Simulation summary

GGA-PBEsol run on Ta₃TiC₄ (space group Pm3̄m) (remark: doubtful) finished: energy of mixing from TaC and TiC in the Fm-3m structure = -55.78 meV/atom